Calculated properties

gas-phase ligand exchange Ni(tmeda)Cl2 + Al(CH3)3 → Ni(tmeda)(CH3)Cl + Al(CH3)2Cl, tmeda: tetramethylethylenediamine | ωB97X-D3(BJ) | Ni–Cl interatomic distance for the bond that reacts in the first reactant: 2.21 angstrom | Ni–Cl Mayer bond order in the first reactant (reacting bond): 0.83 | first reactant's Hirshfeld charge on nickel: 0.28 e | reacting Al-C bond distance in reactant 2: 1.96 angstrom | Mayer bond order (MBO) of the reactive Al–C bond in the second reactant: 1.05 | Hirshfeld charge on Al in the second reactant: 0.59 e
first-order saddle point on the gas-phase protolysis pathway from NiCl₂ + PH₃ to Ni(PH₂)Cl + HCl, on the triplet potential energy surface | ωB97X-D3(BJ) | Ni···Cl separation in the bond undergoing cleavage: 2.41 angstrom | bond order (Mayer) of the Ni–Cl bond undergoing cleavage: 0.46 | H···P separation in the bond undergoing cleavage: 1.86 angstrom | bond order (Mayer) of the H–P bond undergoing cleavage: 0.33 | length of the forming Ni–P bond: 2.31 angstrom | Mayer bond order of the incipient Ni···P bond: 0.85